DFT results

According to PBEsol, TaNbN (P3m1, No. 156) has a bulk modulus of 270 GPa.